ωB97X-V predicts that the homogeneous gas reaction in which ReCl5 and Zn(C2H5)2 swap ligands to yield Re(C2H5)Cl4 and Zn(C2H5)Cl has a Re-C distance (new bond in the first product) of 2.06 Å, a Re-C Mayer bond order (new bond in the first product) of 0.99 and a Hirshfeld charge on the Re in the first product of 0.45 e.